[GGA-PBEsol] CoCu4NiAl6 [P2/m]: energy of mixing from Co5NiAl6 and Cu5NiAl6 in the P2/m structure = -25.61 meV/atom